Calculated properties

| compound | system | functional | remark | result |
|---|---|---|---|---|
| gas-phase abstraction from the aluminum complex Al(N(CH3)2)3 by CH3, yielding Al(CH3NCH2)(N(CH3)2)2 and CH4 | - | ωB97X-D3(BJ) | - | Hirshfeld charge on the Al in the first product 0.59 e; C-H distance (new bond in the second product) 1.10 Å; C-H Mayer bond order (new bond in the second product) 1.00; Hirshfeld charge on the C in the second product -0.17 e |
| cubic O3Y2 | (Si_Y + Vac_O) complex, charge 0, spin 1/2, on the Y site with 6 O at a mean 2.28 Å, about C1 symmetry, nucleus: Si with 2 O at 1.68 to 1.69 Å, part of the defect and with the most spin | DFT-HSE06 | this charge is never the stable one; the isotropic part lacks core polarization | isotropic ²⁹Si hyperfine coupling a 29.1 MHz; axial ²⁹Si hyperfine coupling b (A∥ = a + 2b) -47.2 MHz |